| Formula | Space group | Case | Theory | Remark | 0 K emission peak width (FWHM) for capture of a CBM electron by the +3 charge state [eV] | PL FWHM (0 K, hole capture, initial charge +2) [eV] |
|---|---|---|---|---|---|---|
| hafnium oxide | Pca2_1 | O-site C, O site surrounded by 4 Hf atoms averaging 2.18 Å away, m_tot(q = +3) = 1 μB, m_tot(q = +2) = 0 μB | HISS | it has rearranged away from the named sites; such values missed their lab check | 0.54 | 0.55 |